Calculated properties

PET-OMat-S (machine-learned potential) run on Hf4Zr2AlAs2 in Amm2, orthorhombic finished: compression modulus = 123 GPa
GAM run on VNbO4 in Cmm2, orthorhombic finished: magnetic moment = 0.33 μB/atom
PET-OMat-S (machine-learned potential) run on Co3Cu4 in Imm2, orthorhombic (remark: without LO-TO splitting) finished: top zone-centre optical mode = 267 cm^-1
rMS-RPBEl run on L12 TaRh3 in Pm-3m, Pb substituting for Ta, 1 in 8 (remark: doubtful: it includes the strain energy of another functional's geometry) finished: substitutional energy = 2.70 eV
DFT (r2SCAN) run on Ni3B (110) in I-4, tetragonal, slab thickness = 11.8 Å finished: mean NN distance = 2.045 Å, vertical distance between the film's topmost and bottommost nuclei = 10.41 Å, shortest interatomic distance = 2.004 Å
PET-OMat-S (machine-learned potential) run on Al2TeSe4 in I4/m, tetragonal finished: elastic modulus C44 = 20.08 GPa, ν_VRH = 0.080, longitudinal wave speed cL in a polycrystal = 3.269 km/s, transverse wave speed cT in a polycrystalline solid = 2.209 km/s, θD from elastic constants = 234.8 K
DFT (r2SCAN) run on LiLaRhSi2 in F222, orthorhombic finished: θD from elastic constants = 392.1 K
hybrid DFT (HSE06) run on BaNb4O6 in P4/mmm, Sn substituting for Nb (5-fold site), 1 in 16 finished: density of states within about 0.4 eV of the Fermi energy = 0.134 states/eV per atom
r²SCAN+D3(BJ) run on In2Al3P2As3 in Cm, monoclinic, neutral Al vacancy (VAl) (next to 2 As and 2 P), 30-site supercell, all Δμ = 0 relative to the elemental phases (remark: doubtful: it includes the strain energy of another functional's geometry) finished: formation energy = 4.95 eV
DFT (r2SCAN) run on ScTaGa (001) in P4/nmm, tetragonal, slab thickness = 14.9 Å finished: mean NN distance = 2.804 Å, vertical distance between the film's topmost and bottommost nuclei = 12.51 Å, shortest interatomic distance = 2.776 Å
hybrid DFT (HSE06) run on Mg7Sn (100) in I4/mmm, tetragonal, slab thickness = 11.2 Å (remark: doubtful) finished: density of states within about 0.2 eV of the Fermi energy = 0.402 states/eV per atom
DFT (r2SCAN) run on RbFeO6I in P312, (11-20) surface, 7.5 Å film finished: electron affinity χ = 6.14 eV
DFT (PBEsol) run on CaCoMnGe2 in I-4m2, tetragonal finished: lowest zone-center optical phonon frequency (negative if imaginary) = 117.8 cm^-1
CAM-B3LYP run on InGaSe2 in R3m, rhombohedral finished: calculated max. energy gap near EF = 3.611 eV, calculated ε(lowest unoccupied) − ε(highest occupied) = 3.611 eV
PET-OMat-S (machine-learned potential) run on MgZnGa (11-20) in P-6m2, hexagonal, slab thickness = 8.7 Å finished: surface energy σ = 0.67 J/m²
DFT (r2SCAN) run on La2BiS (10-10) in R-3m, rhombohedral, slab thickness = 7.6 Å finished: surface energy σ = 1.00 J/m²
HSE03 run on ScZr4In5 (101) in P4/mmm, tetragonal, slab thickness = 9.3 Å finished: calculated energy band gap = 0.00 eV
HSEsol+SOC run on CaIrZn2 in Cmcm, orthorhombic finished: density of states within about 0.4 eV of the Fermi energy = 0.378 states/eV per atom
r²SCAN+D3(BJ) run on Nb2WTiC4 (11-20) in R3m, rhombohedral, slab thickness = 7.7 Å finished: density of states within about 0.2 eV of the Fermi energy = 0.448 states/eV per atom
r²SCAN+SOC run on Pd2Cu (110) in I4/mmm, tetragonal, slab thickness = 9.6 Å finished: density of states within about 0.2 eV of the Fermi energy = 1.102 states/eV per atom
DFT (r2SCAN) run on C54 TiSi2 in Fddd, Ca substituting for Ti, 1 in 12 finished: lattice parameter a = 4.818 Å, unit-cell edge length b = 8.304 Å, unit-cell parameter c = 8.634 Å, average bond length at the dopant site (10 nearest neighbors) = 2.811 Å, relative change in mean atomic volume = 3.126 %
DFT (r2SCAN) run on Mo4Cr3 (100) in I4/mmm, tetragonal, slab thickness = 4.5 Å finished: surface energy σ = 3.38 J/m²
r²SCAN+rVV10 run on PbCd3Se2Te2 in Cm, monoclinic, Sb on the Se site (SbSe) (4-fold site), on 1 of 8 sublattice sites finished: substitutional energy = 2.00 eV
hybrid DFT (HSE06) run on YRh2B2C in I4/mmm, (100) surface, 9.4 Å film finished: work function φ = 4.21 eV
DFT (PBEsol) run on Y4N3 (100) in I4/mmm, tetragonal, slab thickness = 4.9 Å finished: surface energy σ = 1.05 J/m²
hybrid DFT (HSE06) run on Cd3ZnS3Te (010) in Cm, monoclinic, slab thickness = 8.3 Å finished: mean NN distance = 2.443 Å, vertical distance between the film's topmost and bottommost nuclei = 7.331 Å, shortest interatomic distance = 2.277 Å
DFT (r2SCAN) run on W2FeB2 in P4/mbm, tetragonal, Al on the B site (AlB), on 1 of 12 sublattice sites finished: substitutional energy = 2.98 eV
MS-B86bl run on LaTa4O12 in Im-3m, cubic, Nb on the Ta site (NbTa), on 1 of 8 sublattice sites (remark: doubtful: it includes the strain energy of another functional's geometry) finished: substitutional energy = 0.52 eV
SevenNet-0 (machine-learned potential) run on TiNb2N3 in P-6m2, hexagonal finished: compression modulus = 328 GPa
DFT (PBEsol) run on TiRh8 in I4/mmm, (110) surface, 5.7 Å film finished: surface energy σ = 2.61 J/m²
SevenNet-l3i5 (machine-learned potential) run on Sn2Te5 in C2/m finished: Hill shear modulus = 7.05 GPa, E_Hill = 18.80 GPa, ν_VRH = 0.333, longitudinal wave speed cL in a polycrystal = 2.173 km/s, transverse wave speed cT in a polycrystalline solid = 1.088 km/s, θD from elastic constants = 111.2 K
HSEsol run on VHf2NbC4 (010) in C2/m, monoclinic, slab thickness = 4.7 Å finished: density of states within about 0.2 eV of the Fermi energy = 0.335 states/eV per atom